{"compound": "m-hafnium oxide", "system": "pair made of a carbon substitutional on oxygen and a scandium substitutional on hafnium, charge +3, on the O site with 3 Hf at 2.04 to 2.14 Å, atom: C with 2 O at 1.33 to 1.36 Å, 2 Hf at 2.34 to 2.62 Å and 1 Sc at 2.39 Å, part of the defect", "method": "HSE06 ΔSCF on r2SCAN geometries", "remark": "such values missed their lab check", "ΔE_B(C 1s) relative to C_i (q = +4) [eV]": -2.85}
{"compound": "clean (0001) surface of ruthenium", "system": "C atom (in C6H5S; bonded to H and 2 C, and to Ru of the surface; C-C 1.43 to 1.44 Å, C-surface Ru 2.55 Å; one of 2 alike) of reacted PhSH (split into C6H5S (on Ru) and H (on Ru)), adsorbed at a surface density of 0.99 × 10¹⁴ per cm²", "method": "PBEsol ΔSCF on r2SCAN+rVV10 geometries", "remark": "not checked against measurements; other products may be lower", "core-level C 1s binding-energy shift (relative to C bonded to H and 2 C in gaseous PhSH, a weighted mean over 3 such atoms, after adding the adsorbate-free surface's work function) [eV]": -0.49}